First-principles data

1. a single Mo adatom on Al(111) with Pd in a quarter of its top layer: r2SCAN+rVV10 (remark: functionals disagree on its spin; the added element's arrangement is assumed) closest Al separation at the diffusion saddle point (lowest-barrier hop) 2.50 Å, transition-state height above the clean surface's topmost atom, for the lowest-barrier hop 1.76 Å, magnitude of the Hirshfeld atomic spin population N↑ − N↓ of the adatom at the easiest hop's saddle point 3.17 μB